Q: What does ωB97M-V/SMD//B3LYP-D4 give for the second intermediate in the aqueous cleavage of the Si-O bond of SiF3-OGe(OH)3 (a cluster model of SiGe's oxide) by H3PO4 (3 further explicit waters, etchant at 1 mol/L, associative path; at this point: adduct)?
A: The Si-O Wiberg bond order (bond to the leaving group) is 0.58, the IAO-derived charge of the silicon center is 1.96 e and the IAO charge on the leaving O is -0.98 e.

Task: estimate the transition-state theory on optB88-vdW//r2SCAN+rVV10 result for the reaction O-H* + RuO4 → O-RuO3(OH)* on hydroxylated monoclinic ZrO2(-111), with 4.5 bridging OH per nm² (1.33 nm² cell, gas at 10 Pa) (remark: r2SCAN+rVV10 missed its lab check on sticking probabilities; other bonds change too).
Answer: log10 of the reverse rate constant in s⁻¹ at 250 °C 6.0

Q: What does HSE06 ΔSCF on r2SCAN+rVV10 geometries give for a Cl atom (in Cl3H2HfO3Ti; bonded to Ti; accepting an H bond from O; one of 3 alike) of the adsorbed product of the step Hf-O-H* + TiCl4 → Hf-O-TiCl3* + HCl (earlier: HfCl4 binds at O-H and loses Cl as HCl, then H2O replaces the grafted group's Cl with OH, releasing HCl (three times)) on α-cristobalite SiO2(101) surface with 4.9 single silanol groups per nm² (at a coverage of 0.61/nm²) (remark: not checked against measurements; the product may have lower forms)?
A: The Cl 2p3/2 core-electron binding energy shift (ΔCEBE) relative to Cl bound to Ti in an isolated TiCl4 molecule is -1.55 eV.

Q: What does r2SCAN+rVV10//rev-vdW-DF2 give for CoSi2(111)-Si surface carrying an atomic F adlayer (A = 1.12 nm²) (remark: not checked against measurements)?
A: The average formation energy per adsorbate at a coverage of 0.9 nm⁻², relative to gas-phase F2 is -4.02 eV.

Task: estimate the PBE0-D3(BJ)//ωB97X-D3(BJ) result for the gas-phase dissociation Ir(hfac)(cod) → Ir(cod) + hfac (cod: 1,5-cyclooctadiene, hfac: hexafluoroacetylacetonato) (remark: not checked against measurements).
Answer: bond dissociation energy at 0 K 5.39 eV

Q: What does HSE06 ΔSCF on r2SCAN+rVV10 geometries give for a surface Hf atom (bonded to 6 O, and to N of the adsorbate; 1.8 Å below the adsorbate-free surface's top heavy atom; one of 2 alike) beside reacted Sn(NMe2)4 (turned into C8H25N4Sn (with H from the slab, on Hf and O)) on monoclinic HfO2(-111) hydroxylated to 2.3 bridged and 2.3 terminal OH groups/nm² (at a coverage of 0.76/nm²) (remark: its lab check passed, but had no case like this; other products may be lower; less sure for a transition metal in a compound)?
A: The Hf 4f7/2 BE shift from the substrate signal is 0.18 eV.

Q: What does transition-state theory on rev-vdW-DF2//r2SCAN+rVV10 give for the reaction Hf(NMe2)4 → Hf(NMe2)3* + NMe2* (Hf(NMe2)4 = tetrakis(dimethylamido)hafnium) at a full inhibitor layer of hexanethiol (bound by HexSH → C6H13S* + ½ H2; 5.7 per nm²) on clean Ru(0001) surface (supercell area 1.57 nm², p_gas = 10 Pa) (remark: not checked against measurements; from a constrained structure, not a true saddle; the final products' energy is unknown; the inhibitors move aside, over an unknown barrier; with estimated vibrations)?
A: The log10 of net reaction events per site per second at 150 °C, disregarding competing reactions is -108.8, the log10 of net reaction events per site per second at 250 °C, disregarding competing reactions is -89.3 and the log10 of net reaction events per site per second at 350 °C, disregarding competing reactions is -76.0.

Task: estimate the LDA on r2SCAN+rVV10 geometries result for a shorted capacitor of wurtzite AlN (0001) between Al-ended NiAl(001) electrodes (8 cation planes thick, CsCl-type NiAl strained to fit the film, abrupt single-domain model) (remark: the same calculation in HSE06 missed its lab check; the electrode is strained by up to 6.0%).
Answer: electron Schottky barrier height with polarization pointing away from the interface 1.53 eV, conduction-band offset from the electrode Fermi level (P toward the interface) 2.38 eV, depth of the valence-band maximum below the electrode Fermi level (P away from the interface) 2.82 eV and p-type SBH (polarization into the interface) 1.97 eV

Q: What does DD-RSH-CAM give for an antimony dopant on a lithium site in ferroelectric lithium niobate?
A: The transition level (4+/2+) above Ev is 4.19 eV and the transition level (4+/2+) below Ec is 2.10 eV.

Task: estimate the PBE0-D3(BJ)//ωB97X-D3(BJ) result for gaseous c-C4H6F2 (name: 1,1-difluorocyclobutane).
Answer: VIE 11.13 eV and adiabatic ionisation potential (AIP) 9.98 eV

Q: What does r2SCAN-D4//ωB97X-D3(BJ) give for the gas-phase dissociative electron attachment e⁻ + NiHI → NiH⁻ + I (remark: not checked against measurements; an electronic state is unsure; a ground state's spin is unsure)?
A: The minimum energy thermochemically required for the reaction at 0 K is 1.97 eV.

Task: estimate the harmonic transition-state theory on RPBE//rev-vdW-DF2 result for the H-elimination step cyclo[C(CHC)CHCHCHCH]* → cyclo[C(CC)CHCHCHCH]* + H* on an Mo(110) slab.
Answer: log10 of the forward rate constant in s⁻¹ at 200 °C 5.6, log10 of the forward rate constant in s⁻¹ at 300 °C 6.9, log10 of the forward rate constant in s⁻¹ at 400 °C 7.9 and log₁₀(k_−1/s⁻¹), reverse step, per site with θ = 1 for each reacting adsorbate, T = 300 °C 4.6

Task: estimate the PBEsol on rescaled r2SCAN geometries result for a free-standing 0.38 nm thick (110) film of NiSi2 (Fm-3m) (2 atomic layers) (remark: not checked against measurements).
Answer: E − E_bulk per atom at 0 K 0.626 eV/atom and surface excess energy based on nominal area at 0 K 1.46 J/m^2

Task: estimate the r2SCAN meta-GGA result for a missing silicon atom near the interface of pseudomorphic Si0.5Ge0.5 on Si(001) (2.0 Å on the Si side of interface 1, site bonded to 4 Si atoms) (remark: one site in one model; a nearby site is lower; a lower state of another sort isn't counted; the same calculation in HSE06 missed its lab check).
Answer: ε(0/-2) − E_VBM, Si0.5Ge0.5 0.03 eV

Q: What does r2SCAN meta-GGA give for an O atom (bonded to 3 In and 1 Zn; 3.28 Å from the defect) at interstitial H (charge +1; as a hydroxyl; nearest metals In at 2.6 Å, Zn at 2.6 Å, In at 2.7 Å, In at 3.1 Å and In at 3.2 Å) in amorphous In-Zn oxide (In:Zn = 2:1) (remark: such values missed their lab check; a learned potential made the glass; includes a lasting rearrangement of the glass)?
A: The ¹⁷O quadrupole coupling C_Q (eQV_zz/h) is 3.32 MHz and the asymmetry parameter η of the electric field gradient tensor is 0.15.

Task: estimate the HISS result for interstitial H in amorphous In-Zn oxide (In:Zn = 1:1) (162-atom sample no. 2) (remark: a learned potential made the glass; not checked against measurements).
Answer: level depth EC − ε(+1/-1) with each charge at its own most stable site (charge -1 limited to the hydride form) -0.84 eV and E_CBM − ε(+1/-1), each charge state in its own ground-state site -0.50 eV

Task: estimate the B3LYP-D4/C-PCM result for the intermediate in the aqueous oxidation of the Ge-H bond of Ge(SiH3)2(OH)-H (a cluster model of SiGe) by HO2⁻ (3 further explicit waters, etchant at 1 mol/L, multistep oxidation; at this point: adduct).
Answer: Ge(central)–H(leaving) bond length 1.549 Å

Task: estimate the r2SCAN on HSE06 geometries result for the hydrogen–gold complex (H_i–Au_Si) in diamond cubic silicon (Fd-3m) (charge 0, spin 1, about Cs symmetry, nucleus: Si with 4 Si at 2.36 to 2.37 Å, 6.01 Å from the atom with the most spin, mean of 2 alike) (remark: the ground state is unsure; the isotropic part lacks core polarization).
Answer: ²⁹Si Fermi contact term -12.2 MHz and A_dip(²⁹Si) (A∥ = A_iso + 2A_dip) -2.25 MHz

Q: What does PBE0-D3(BJ) give for the gas-phase reaction SeHF → Se + HF (remark: not checked against measurements; the products need a change of spin)?
A: The HTS − H_reactants at 298 K, single step is 197.2 kJ/mol and the activation entropy ΔS‡ at T = 298 K and p = 1 bar for a single step is 2 J/(mol K).

Q: What does r2SCAN+rVV10 give for Co_5/ZrN(100) (clean surface) (most stable structure that is 3D or stands on the surface)?
A: The shortest Co-Co bond length in the cluster is 2.28 Å, the d_min(N_surf) is 1.92 Å, the Σq_Bader over the cluster atoms is -0.97 e, the net spin magnetisation of the cluster by Hirshfeld partitioning is 9.1 Bohr magnetons and the E_adh (vs. isolated cluster at its as-adsorbed geometry, positive if bound) is 9.11 eV.

Task: estimate the r2SCAN+rVV10 on rescaled r2SCAN geometries result for S trapped at a vacancy in Pd (Fm-3m) (S next to 8 Pd, including the vacancy's formation, S taken from H2S with release of H2) (remark: not checked against measurements; run without spin, though r2SCAN would give the crystal moments).
Answer: energy of solution ΔE_sol (ZPE not included) 0.09 eV and energy of dissolution (r2SCAN ZPVE included) -0.02 eV

Task: estimate the ωB97X-D3(BJ) result for gaseous RhO3⁺ (triplet, cation of: rhodium trioxide) (remark: a ground state's spin is unsure).
Answer: length of the shortest bond between central Rh and ligand O 1.701 Å, max. central atom-ligand distance d(Rh-O) 1.715 Å, θ_min(O–Rh–O) 113 deg and largest O–Rh–O bond angle 123 deg

Task: estimate the r2SCAN+rVV10 result for a 3-atom Ru cluster on Ir(111) (lowest heaped or upright form).
Answer: shortest Ru-Ru bond length in the cluster 2.26 Å, d_min(Ir_surf) 2.44 Å, Σq_Bader over the cluster atoms 0.54 e, net spin magnetisation of the cluster by Hirshfeld partitioning 1.5 Bohr magnetons and E_adh (vs. isolated cluster at its as-adsorbed geometry, positive if bound) 8.40 eV

Task: estimate the r2SCAN meta-GGA result for an In atom (neighbours O at 2.04, 2.25 and 2.36 Å; H at 1.92 Å; nearest metal In at 3.30 Å; 1.8 Å from the defect) with the most spin in its sphere at an O vacancy holding one H (charge 0; as H on metal; the missing O was bonded to 2 In and 1 Zn; nearest metals In at 1.8 Å, In at 2.0 Å, In at 2.6 Å, Ga at 3.2 Å and Ga at 3.3 Å) in amorphous InGaZnO4 generated with a cooling rate of 270 K/ps (remark: a learned potential made the glass; this form is never the stable one in HSE06).
Answer: s-like net spin within the atom's PAW radius 0.135 electrons, np↑ − np↓ within the atomic PAW sphere 0.094 electrons and spin-up minus spin-down d occupation in the atom's PAW sphere 0.002 electrons

Task: estimate the rev-vdW-DF2 result for the reaction AlCpI* → Al(Cp)* + I* on Al/Co-terminated CoAl(110) (remark: this method missed its lab check; close to its periodic image, so may depend on the cell's size; an earlier saddle may be higher).
Answer: Ea from the adsorbed reactant 0.33 eV

Task: estimate the r2SCAN-D4/SMD//B3LYP-D4 result for the oxidative attack of H2O2 on the Ge–Si bond of the GeH(GeH3)2–SiH3 cluster model of SiGe in water (stepwise oxidation mechanism, 3 additional explicit waters, etchant concentration 1 mol/L) (remark: this method missed its lab check; the change with temperature is unreliable; ωB97M-V's barriers for Ge and SiGe are far above those from measured etch rates).
Answer: common logarithm of the transition-state theory (TST) rate per bond per second in 1 molar etchant at 80 °C -1.7

Q: What does HISS give for Sn on In's site with added H near the interface of amorphous Al2O3 on bixbyite In2O3(001) (0.9 Å into the bixbyite In2O3 from interface 1) (remark: one site in one model; one charge is only metastable; the same calculation in HSE06 missed its lab check)?
A: The ε(+2/0) − E_VBM of bixbyite In2O3 is 4.01 eV.

Task: estimate the PBEsol on HSE06+D3(BJ) geometries result for an O dangling bond (backed by two Hf) (charge -1; 1.5 Å into the amorphous HfO2 from the interface; nearest its centre are O at 0.0 Å, Hf at 1.9 Å and Hf at 2.0 Å) in a stack of HfO2 (amorphous) on WSe2 (monolayer) (remark: atoms' shifts narrowly missed their lab check; one small model of the interface).
Answer: defect-induced initial-state O 1s core-level shift for one atom 0.0 Å from the defect center -1.69 eV, defect-induced initial-state Hf 4f core-level shift for one atom 1.9 Å from the defect center -0.51 eV, defect-induced initial-state Hf 4f core-level shift for one atom 2.0 Å from the defect center -0.44 eV, defect-induced initial-state O 1s core-level shift for one atom 2.6 Å from the defect center -0.29 eV, change in O 1s binding energy on introducing the defect (initial-state model, 2-atom average at 2.7 Å from the defect centre) -0.29 eV and defect-induced initial-state O 1s core-level shift for one atom 2.8 Å from the defect center -0.27 eV

Task: estimate the r2SCAN+rVV10 result for wz-Zn0.67Mg0.33O with a cation-site Ca concentration of 4.17% (zero pressure, one Zn30Mg16Ca2O48 SQS) (remark: this method missed its lab check).
Answer: basal-plane high-frequency permittivity ε∞,11, 3 ∥ c 3.62 and high-frequency relative permittivity ε∞ along c 3.68

Q: What does optB88-vdW//r2SCAN+rVV10 give for the reaction O-H* + AlMe2(OiPr) → O-AlMe2* + iPrOH (AlMe2(OiPr) = isopropoxodimethylaluminium) on a-Al2O3 (7.2 OH/nm²) (supercell area of 1.11 nm²) (remark: not checked against measurements; includes a surface proton's move; one patch of a glass that a learned potential made; the slab has a lower form)?
A: The reaction energy with the products still adsorbed, referenced to the separated reactants is -2.42 eV, the reaction energy from the separated reactants to the separated products is -1.71 eV and the energy of desorption of the volatile product is 0.71 eV.

Task: estimate the r2SCAN+rVV10 result for bilayer α-In2Se3 with oppositely polarized layers (tetrahedral sides outward) sliding from AbBcA BaCcB into AbBcA CbAaC registry (1 GPa pressure applied perpendicular to the layers, first letter is the lowest site, anion sites in capitals) (remark: not checked against measurements; a layer's own planes slip at some shifts, so it may keep its form only by symmetry).
Answer: line energy of a shear domain wall in the Frenkel-Kontorova model 0.847 eV/nm, γDW (tensile, Frenkel-Kontorova) 1.543 eV/nm and tensile domain wall width (Frenkel-Kontorova model) 5.16 nm

Task: estimate the r2SCAN on RPBE geometries result for V_Co at a basal-plane edge dislocation with an ⟨a⟩ Burgers vector in cobalt (Co) (P6_3/mmc) (slip vector 1/3⟨11-20⟩, slip plane (0001), line sense along ⟨1-100⟩, linear defect density 1 per 8.7 Å) (remark: this method missed its lab check in other metals; this method wrongly puts fcc cobalt below hcp).
Answer: binding energy to the dislocation (positive = attractive) 0.56 eV